bare TiC(100) surface, ordered monolayer of the thiol C18H38S (R-SH → RS* + ½ H2, R = octadecyl), 5.36 molecules/nm², 1 per cell
functional: rev-vdW-DF2
number of gauche bonds in the tails: 0 per cell
mean number of bonds to the surface: 3 per molecule
bond length from the molecule's S to the surface's C: 1.83 Å
mean bond length from the molecule's S to the surface's Ti: 2.54 Å

w-AlN, defect pair of a vacant Al site and S incorporated on the N sublattice, charge 0, spin 1, about Cs symmetry, nucleus: N with 4 Al at 1.89 to 1.90 Å, 2.9 Å from the atom with the most spin, mean of 2 alike, the lower in isotropic coupling's size of 2 such
functional: HSE06
isotropic ¹⁴N hyperfine coupling a: 1.73 MHz
axial ¹⁴N hyperfine coupling b (A∥ = a + 2b): 0.91 MHz
quadrupole coupling eQVzz/h of ¹⁴N: -0.04 MHz
net spin on the atom (in its Voronoi cell): 0.030 electrons
net s spin on the atom (in its PAW sphere): 0.002 electrons
net p spin on the atom (in its PAW sphere): 0.022 electrons

HfO2 (Pca21), N incorporated on the O sublattice, at the O site with 3 Hf neighbors (average distance 2.10 Å), spin moment 0 μB in the +3 charge state and 1 μB in the +2 charge state
functional: r2SCAN
remark: it has rearranged away from the named sites; one vibration describes it poorly; such values missed their lab check
effective phonon energy (charge +3, along the +3/+2 configuration coordinate): 64 meV
Huang Rhys factor (charge +2, from the geometry of charge +3): 110
effective phonon energy (charge +2, along the +3/+2 configuration coordinate): 33 meV

gas-phase ion-pair formation e⁻ + Pt(OH)(dmap) → Pt(dmap)⁺ + OH⁻ + e⁻, dmap: 1-dimethylamino-2-propoxo
functional: ωB97M-V//ωB97X-D3(BJ)
remark: not checked against measurements
thermochemical threshold energy at 0 K: 8.59 eV

splitting of surface-bound CH3CH2I into surface-bound CH2CH2I and one H adatom on Ru(0001) with C6H5C2H5 preadsorbed at an areal density of 1.3 nm⁻², 1.59 nm² cell, PhEt: ethylbenzene
functional: rev-vdW-DF2
remark: this method missed its lab check on clean surfaces' barriers; a reactant or product has no intact minimum; the clean surface's cell may differ in width; the clean surface's value is doubtful; further bonds break past the saddle
energy of the transition state less that on the clean surface, both relative to the gas: 0.23 eV

wurtzite GaN (P63mc), interstitial Ir, charge 0, spin 1/2, about Cs symmetry, nucleus: N with 3 Ga at 1.88 to 2.02 Å and 1 Ir at 1.99 Å, 1.99 Å from the atom with the most spin, mean of 2 alike
functional: r2SCAN on HSE06 geometries
quadrupole coupling eQVzz/h of ¹⁴N: -1.02 MHz
net spin on the atom (in its Voronoi cell): 0.199 electrons

HfO2 on (001) silicon, Hf atom (bonded to 7 O at 2.03 to 2.35 Å; 2.8 Å from the defect's centre; 3.1 Å into the amorphous HfO2 from the interface) at an O vacancy with added H (charge +1; 1.7 Å into the amorphous HfO2 from the interface) in a stack
functional: HSE06
remark: one small model of the interface; atoms move off their sites; the passivant doesn't stay bonded at the defect
intrinsic-atomic-orbital (IAO) charge of Hf (ground state): 1.54 e

gaseous CF3CH2I, name: 1,1,1-trifluoro-2-iodoethane
functional: binary-encounter-Bethe (BEB) theory on G0W0 levels//ωB97X-D3(BJ)
remark: not checked against measurements
total electron-impact ionization cross section at 12 eV: 0.659 Å²
total electron-impact ionization cross section at 15 eV: 1.81 Å²
total electron-impact ionization cross section at 20 eV: 4.04 Å²
total electron-impact ionization cross section at 30 eV: 7.75 Å²
total electron-impact ionization cross section at 50 eV: 11.1 Å²
total electron-impact ionization cross section at 70 eV: 12.0 Å²

an extra Br atom in amorphous WSi2, mean over cells
functional: r2SCAN
remark: not checked against measurements; the glass itself settled at a site, which makes this unsure; a site's energy may be too low, if the glass itself settled; a most stable site has a host atom moved to another place, and a lower one may have been missed; a learned potential made the glass
zero-point correction to the solution energy at the most stable site (from Br2 gas): 0.02 eV

bare InP(110), surface In atom (bonded to 3 P, and to O of the adsorbate; 0.3 Å below the adsorbate-free surface's top heavy atom) beside reacted RuO4 (split into O3Ru (on In and P) and O (on In and P)), coverage 0.68 per nm²
functional: HSE06 ΔSCF on r2SCAN+rVV10 geometries
remark: its lab check passed, but had no case like this; other products may be lower
core-level In 3d5/2 binding-energy shift (relative to the substrate's own line): -0.14 eV

In-Ga-Zn oxide (amorphous, 1:2:1 metal atomic ratio), metal with a share of the trapped electrons at interstitial H (charge -1; with two electrons trapped on metals)
functional: r2SCAN ΔSCF
remark: not checked against measurements; a learned potential made the glass; without the cell's charged background, about 0.2 eV higher per unit of positive charge; some sites may ionize in a larger cell; most sites include a lasting rearrangement of the glass; most sites are probably less stable than at charge +1
core-level Ga 2p binding-energy shift (relative to its element's mean in the defect-free film, mean over 17 sites where that is Ga): -0.46 eV
core-level Ga 2p binding-energy shift (relative to its element's mean in the defect-free film, lowest of 17 sites where that is Ga): -1.13 eV
core-level Ga 2p binding-energy shift (relative to its element's mean in the defect-free film, highest of 17 sites where that is Ga): 0.04 eV
core-level In 3d binding-energy shift (relative to its element's mean in the defect-free film, mean over 27 sites where that is In): -0.40 eV
core-level In 3d binding-energy shift (relative to its element's mean in the defect-free film, lowest of 27 sites where that is In): -0.90 eV
core-level In 3d binding-energy shift (relative to its element's mean in the defect-free film, highest of 27 sites where that is In): 0.35 eV

amorphous SiO2 (4.1 F nm⁻²), ligand transfer F* + AlCl2(CH3) → Cl* + AlFCl(CH3), which hands Cl to a top Si atom (originally bonded to 3 O and 1 F), cell area 1.45 nm²
functional: r2SCAN+rVV10
remark: one patch of a glass that a learned potential made; the surface is metastable, as it has a lower form
length of the new Cl-Si bond in the product: 2.01 Å

Si-substituted Hf0.5Zr0.5O2 in the antipolar orthorhombic Pbca structure (6.25% of cation sites) with uncompensated vacancies on 1.56% of the O sublattice, unstressed, disorder represented by a single Hf15Zr15Si2O63 quasirandom cell
functional: LDA
remark: not checked against measurements
energy relative to the polar Pca21 phase: 14.7 meV per formula unit

bare amorphous Al2O3, surface Al atom (bonded to 5 O; 3.0 Å below the adsorbate-free surface's top heavy atom) beside reacted ZnEt2 (split into C2H5Zn (on O) and C2H5 (on Al)), coverage 0.90 per nm²
functional: HSE06 ΔSCF on r2SCAN+rVV10 geometries
remark: its lab check passed, but had no case like this; one small patch, and a learned potential made the glass; other products may be lower
core-level Al 2p3/2 binding-energy shift (relative to the substrate's own line): 0.03 eV

4H-CSi, defect pair of Mg incorporated on the Si sublattice and Be incorporated on the Si sublattice, hh configuration (hexagonal Si site + hexagonal Si site), total magnetic moment 2 μB for q = 0 and 1 μB for q = -1, metastable configuration for q = -1
functional: r2SCAN
remark: the spin is unsure; such barriers missed their lab check, and real ones can be far lower
Marcus capture barrier (hole capture at charge -1): 0.06 eV

clean Mo(110) surface after addition of 10.7 Cl/nm², recoil ejection of Cl from the surface, PKA: outermost Cl with 1 Cl–Mo bond to the surface, E_PKA = 3.488 eV, direction: outward normal, cell: 0.84 nm², temperature: 0 K, one trajectory
functional: r2SCAN molecular dynamics
kinetic energy of the Cl along the normal (at 13.78 fs): 2.81 eV
kinetic energy of the Cl along the normal (at 25.92 fs): 2.14 eV
kinetic energy of the Cl along the normal (at 43 fs): 1.49 eV
kinetic energy of the Cl along the normal (at 63.5 fs): 1.04 eV
kinetic energy of the Cl along the normal (at 83.49 fs): 0.80 eV
kinetic energy of the Cl along the normal (at 110.01 fs): 0.67 eV

Ir (Fm-3m), Br randomly substituted for Ir, c = 5.8/100 per lattice site, no phonons, direction-averaged
functional: LDA + Kubo-Greenwood on PBEsol geometries
residual resistivity: 28.1 μΩ cm
residual resistivity per defect concentration: 4.9 μΩ cm per % of sites

B4Nb3 (Immm)
functional: TASK
remark: not checked against measurements
product ρλ of resistivity and mean free path (constant mean free path, along a): 8.81 ×10⁻¹⁶ Ω m²
product ρλ of resistivity and mean free path (constant mean free path, along b): 11.0 ×10⁻¹⁶ Ω m²
product ρλ of resistivity and mean free path (constant mean free path, along c): 12.6 ×10⁻¹⁶ Ω m²
product ρλ of resistivity and mean free path (constant mean free path, averaged over directions): 10.6 ×10⁻¹⁶ Ω m²

amorphous InGaZnO4 with a surface OH density of 6.9 nm⁻², reaction O-H* + SiH2Cl2 → O-SiH2Cl* + HCl (first ligand exchange), simulation cell of area 1.16 nm²
functional: transition-state theory on r2SCAN+rVV10
remark: this method missed its lab check on barriers; a higher saddle may lie on the way; one patch of a glass that a learned potential made
log10 of the rate of crossing the barrier in s⁻¹ (from the gas at 1 Torr, per free site, 200 °C): 4.1
log10 of the rate of crossing the barrier in s⁻¹ (from the gas at 1 Torr, per free site, 300 °C): 3.6
log10 of the rate of crossing the barrier in s⁻¹ (from the gas at 1 Torr, per free site, 400 °C): 3.3
log10 of the rate constant of crossing the barrier in s⁻¹ (from the adsorbed state, 100 °C): 3.7
log10 of the rate constant of crossing the barrier in s⁻¹ (from the adsorbed state, 200 °C): 5.7
log10 of the rate constant of crossing the barrier in s⁻¹ (from the adsorbed state, 300 °C): 7.1

bare (001) surface of the monoclinic polymorph of ZrO2, ordered monolayer of the sulfonic acid C4H10O3S (R-SO3H → RSO3* + H*, R = butyl, H* on a surface anion), 2.48 molecules/nm², 2 per cell
functional: rev-vdW-DF2
remark: this kind of calculation missed its lab check; includes a rearrangement of the surface
monolayer thickness (from the uncoated surface's top atom to the molecules', not counting H): 4.4 Å

near-interface Ge dangling-bond defect backed by one Ge and two Si at SiO2 on relaxed Si0.5Ge0.5(001), 0.5 Å into the Si0.5Ge0.5 from interface 2, total charge 0, reaction: Ge-H → H in one of that atom's back bonds
functional: HSE06
remark: one path at one site in one model; this method missed its lab check
forward barrier: 1.49 eV

ordered Mg0.25Zn0.75Se (P-43m), Pd incorporated on the Mg sublattice, alloy with an ordered atomic arrangement
functional: DD-RSH-CAM
zero phonon line (hole capture at charge -1): 1.74 eV
relaxation energy (hole capture at charge -1): 0.34 eV
mean phonon energy (hole capture at charge -1): 21 meV
lower bound on the Huang Rhys factor (hole capture at charge -1): 16.6
classical barrier to nonradiative capture (hole capture at charge -1): 1.40 eV
emission peak if radiative (hole capture at charge -1): 1.39 eV

clean TiO2-terminated (001) surface of tetragonal SrTiO3, etch step CCl4(g) → CCl3 (on 2 Ti) + Cl (on 1 Ti), where the CCl3 is held only through its Cl, with no bond from its C to the surface (CCl4 breaking its C-Cl bond), cell area 1.21 nm²
functional: RPBE//r2SCAN+rVV10
remark: not checked against measurements
adsorption energy before reaction (negative if bound): 0.33 eV
reaction energy (from the separated reactants to the product): 1.11 eV
energy of the same dissociation (from the separated reactants to its lowest product found, which may be bonded otherwise than in the equation): -1.37 eV

amorphous Ga2O3, Ga atom (bonded to 5 O; 3.36 Å from the defect) at interstitial H (charge -1; as a hydroxyl; nearest metals Ga at 2.5 Å, Ga at 2.5 Å, Ga at 2.8 Å, Ga at 2.9 Å and Ga at 3.1 Å)
functional: r2SCAN
remark: such values missed their lab check; a learned potential made the glass; metals trap two of the electrons
quadrupole coupling C_Q of ⁷¹Ga: 16.0 MHz
field-gradient asymmetry η: 0.70

c-In2O3, defect pair of Mo incorporated on the In sublattice and Al incorporated on the In sublattice, ground-state configuration in each charge state
functional: r2SCAN
remark: one charge would lose its carrier to a band; not checked against measurements
transition level above valence band (+2/+1): 1.79 eV
pressure coefficient of the transition level's height above the valence band (+2/+1): -22 meV/GPa
pressure coefficient of the transition level's depth below the conduction band (+2/+1): 56 meV/GPa

ScAl (Pm-3m), Bi migration by the vacancy mechanism, starting from Bi on Sc's site and a vacancy of Sc, whose lowest pair has Bi moved to Al's site
functional: r2SCAN
remark: not checked against measurements; may not be converged with the cell's size; the host rearranges differently round the pair and the lone vacancy
solute-vacancy binding energy (positive if they attract): 0.68 eV

In(OH)2(H2O)–PH2 + H2O (aqueous In–P cleavage, InP cluster model), model with 6 extra explicit waters, bond hydrolysis in pure water
functional: PBE0-D3(BJ)/SMD//B3LYP-D4
remark: this method missed its lab check; the metal has fewer neighbors than in many solids, so may react far more easily than its film; the metal may hold too few waters; ωB97M-V's barriers on metals are below measured ones
Gibbs energy barrier at 25 °C (largest rise from the reactants or any minimum reached first): 79.3 kJ/mol
log10 of the Eyring rate per bond in s⁻¹ (25 °C, in pure water): -1.1

ferroelectric o-phase (Pca21) Hf0.5Zr0.5O2 (111) layer between two grounded Ru (0001) contacts, 6 cation planes thick, ordered alloy, hcp Ru strained to fit the film, abrupt single-domain model, polarization counted from cubic fluorite, with Hf in place of all the outermost cations at its top interface, polarized toward the top interface
functional: HSE06 band edges on the r2SCAN+rVV10 line-up
remark: this method missed its lab check
electron barrier (interface that the polarization points away from): 2.23 eV
electron barrier (interface that the polarization points toward): 2.35 eV
hole barrier (interface that the polarization points away from): 3.50 eV
hole barrier (interface that the polarization points toward): 3.39 eV

Pca2_1 Hf0.5Zr0.5O2(001) ferroelectric capacitor with RuAl(110) top and bottom electrodes in short circuit, 8 cation planes thick, ordered alloy, CsCl-type RuAl strained to fit the film, abrupt single-domain model, polarization counted from cubic fluorite, with 1 O added for each outermost cation at its top interface, polarized toward the top interface, planes counted from the interface that the polarization points away from
functional: r2SCAN+rVV10
remark: not checked against measurements
mean cation Bader charge in cation plane 1: 2.49 e
mean cation Bader charge in cation plane 2: 2.67 e
mean cation Bader charge in cation plane 3: 2.67 e
mean cation Bader charge in cation plane 4: 2.67 e
mean cation Bader charge in cation plane 5: 2.67 e
mean cation Bader charge in cation plane 6: 2.67 e

Al2O3/Al0.25Ga0.75N(0001) interface with a nearby aluminum vacancy, Al0.25Ga0.75N (000-1) N-face against Al2O3, interface 2, 4.1 Å into Al0.25Ga0.75N, site bonded to 4 N
functional: HSE06
remark: one site in one model; this method missed its lab check
isotropic N-14 hyperfine coupling of the atom with the most spin (charge state -2): 39.0 MHz

gaseous Si(NMe2)(OH), name: (dimethylamido)(hydroxo)silicon
functional: binary-encounter-Bethe (BEB) theory on G0W0 levels//ωB97X-D3(BJ)
remark: not checked against measurements
electron energy at the peak of the ionization cross section: 73 eV

monoclinic HfO2(010) between W(110) electrodes, O atom (bonded to 1 Si at 1.86 Å and 3 W at 2.09 to 2.31 Å; bonded to the added Si; 1.4 Å outside the electrode's outer plane) at Si on Hf's site (2.8 Å into the monoclinic HfO2(010) from the electrode's outer plane) in a stack
functional: LAK ΔSCF on r2SCAN geometries
remark: atoms' shifts narrowly missed their lab check; one small model of the interface; includes a wider rearrangement of the stack; atoms move off their sites; the oxide's binding energies are probably too high
core-level O 1s binding energy (from the Fermi level, calibrated to one measured line): 531.06 eV